Calculated properties

compound & space group & case & theory & remark & result \\
\hline
MoCoNi$_2$Si$_5$ & I$\bar{4}$m2 & (100) facet, film 7.5 angstroms in thickness & HSE06 hybrid DFT & - & density of states within about 0.2 eV of the Fermi energy 0.277 states/eV per atom \\
PdCuZnAl & F$\bar{4}$3m & (110) facet, film 8.4 angstroms in thickness & r2SCAN+SOC & - & surface energy γ 1.35 J m⁻² \\
Hf$_2$Se$_3$ & P2$_1$/m & (110) facet, film 12.7 angstroms in thickness & DFT-LDA & doubtful: it includes the strain energy of another functional's geometry & surface energy γ 1.47 J m⁻² \\
CaCuSn & P4/nmm & (100) facet, film 6.7 angstroms in thickness & HSE06 hybrid DFT & - & electron work function 3.59 eV \\
Hf$_3$Te$_2$ & I4/mmm & $\mathrm{Sn_{Hf}}$ center (10-fold site), sublattice concentration 1/15 & r2SCAN+D3(BJ) & - & a-axis length 3.644 Å; c-axis length 18.35 Å; mean dopant–neighbour distance over the 10 closest atoms 3.134 Å; relative variation of the volume per atom -1.109 % \\
Y$_6$BiP$_2$Te$_3$ & P$\bar{1}$ & $\mathrm{Sc_{Y}}$ center (next to 1 Bi, 2 P and 3 Te), sublattice concentration 1/18 & r2SCAN meta-GGA & - & density of states within about 0.4 eV of the Fermi energy 0.329 states/eV per atom \\
W2GeSi3 & P21/m & neutral Si vacancy (site 1 of 3), 24-atom cell & r2SCAN meta-GGA & - & density of states within about 0.4 eV of the Fermi energy 0.333 states/eV per atom \\
InTaOBr4 & C2 & sheet, 4 layers & DFT-LDA & - & calculated direct gap E$_g$,dir 1.256 eV \\
Mg$_2$Ti$_3$In & Amm2 & - & DFT (PBEsol) & - & cell volume per atom 18.7 Å3/atom \\
SrCu$_4$Ga$_4$ & I4/m & (100) facet, film 8.3 angstroms in thickness & DFT (PBEsol) & doubtful & density of states within about 0.2 eV of the Fermi energy 0.269 states/eV per atom \\
2H-TaS$_2$ & - & $\mathrm{Sn_{Ta}}$ center, sublattice concentration 1/8 & HSE06+D3(BJ) & doubtful: the cells may differ in a second way, such as a distortion that only some of them made, so their differences needn't come from the stated change & density of states within about 0.4 eV of the Fermi energy 0.313 states/eV per atom \\
ZrTiSe4 & P2/m & Gd substituting for Ti, 1 in 4 & rVV10 & - & density of states within about 0.4 eV of the Fermi energy 0.246 states/eV per atom; spin polarisation near the Fermi level 2.62 %; total magnetic moment per cell 6.909 Bohr magnetons; max. atomic spin moment m$_s$ 6.894 Bohr magnetons \\
BaSrBi$_4$S$_{12}$ & C2/m & - & HSE06 hybrid DFT & - & cell volume per atom 29.0 Å3/atom \\
Pt$_2$NiCu$_5$ & R3m & (11$\bar{2}$0) facet, film 5.3 angstroms in thickness & r2SCAN meta-GGA & - & magnetization M 0.15 μB/atom \\
CdHgZn$_4$S$_6$ & P3m1 & - & r2SCAN meta-GGA & - & a-axis length 3.908 Å; c-axis length 19.52 Å \\
Pd$_3$AuZn$_4$ & P4/mmm & (110) facet, film 6.1 angstroms in thickness & r2SCAN meta-GGA & - & electron work function 4.58 eV \\